[DFT (PBE)] rhombohedral lead tin sulfide Pb4SnS5 in R-3m, No. 166, (11-20)-oriented surface, film thickness 6.3 Å: ionization energy = 4.00 eV
[DFT (PBEsol)] orthorhombic Ta-W compound Ta2W in Fmmm, No. 69, (100)-oriented surface, film thickness 4.8 Å: work function Φ = 3.71 eV